DFT results

A neutral carbon antisite on the sulfur site (next to 6 Ti) in ZrTi₃C₂S₂ (space group P3m1, #156) (32-atom supercell) was studied in DFT (r2SCAN), where its DOS within ~0.4 eV of E_F equals 0.312 states/eV per atom.

A neutral Ba vacancy in Ba2Ag3ZnAl4 (space group P-4m2) (40-atom cell) was studied in rev-vdW-DF2, where its DOS within ~0.4 eV of E_F equals 0.589 states/eV per atom.

Fe₆CoPt (space group P4/mmm, #123) was studied in DFT (LDA), where its DOS within ~0.4 eV of E_F equals 0.710 states/eV per atom, its electron spin polarization in an energy window around E_F equals -43.67 % and its maximum spin magnetic moment on a single atom equals 2.788 μ_B.

Within BEEF-vdW, Zr₄CoGa (space group P4/mcc, #124) is found to have a DOS within ~0.4 eV of E_F of 1.291 states/eV per atom.

Within optPBE-vdW, a cobalt atom occupying a silicon lattice site in D03 triiron silicide (1 of 8 replaced) is found to have a DOS within ~0.4 eV of E_F of 0.891 states/eV per atom, an electron spin polarization in an energy window around E_F of -4.12 %, a net spin magnetic moment per cell of 44.91 μ_B and a maximum spin magnetic moment on a single atom of 2.472 μ_B.

A carbon atom occupying a nitrogen lattice site (next to 3 Al and 1 Mo) in MoAlN₂ (space group P3m1, #156) (doped with 5.56% carbon) was studied in DFT-PBEsol (remark: doubtful: the cells may differ in a second way, such as a distortion that only some of them made, so their differences needn't come from the stated change), where its DOS within ~0.4 eV of E_F equals 0.372 states/eV per atom.

Cl substituting for S in Hf4SeS (space group P-6m2) (1 in 4) was studied in hybrid DFT (HSE06), where its DOS within ~0.4 eV of E_F equals 0.455 states/eV per atom.

Within DFT (LDA), Y₅ScCu₄ (space group P4/mmm, #123) is found to have a DOS within ~0.4 eV of E_F of 0.996 states/eV per atom.

Co substituting for Si (site 3 of 3) in Si4GeSn3 (space group Pmm2) (1 in 16) was studied in DFT-PBEsol, where its DOS within ~0.4 eV of E_F equals 0.195 states/eV per atom.

A zinc atom occupying an aluminum lattice site (next to 4 Al, 2 Nb and 6 Ti) in Ti₂NbAl₃ (space group Cmmm, #65) (1 of 18 replaced) was studied in DFT (LDA), where its DOS within ~0.4 eV of E_F equals 0.730 states/eV per atom.

Within r2SCAN-L, LiLa₄Ti₃O₁₂ (space group P-1, #2) is found to have a DOS within ~0.4 eV of E_F of 0.225 states/eV per atom, an electron spin polarization in an energy window around E_F of 48.25 % and a maximum spin magnetic moment on a single atom of 0.444 μ_B.

A neutral vacancy on the selenium sublattice (site 2 of 5) in TaW₃Se₅Te₃ (space group P3m1, #156) (48-atom supercell) was studied in MVS (remark: doubtful: the cells may differ in a second way, such as a distortion that only some of them made, so their differences needn't come from the stated change), where its DOS within ~0.4 eV of E_F equals 0.219 states/eV per atom.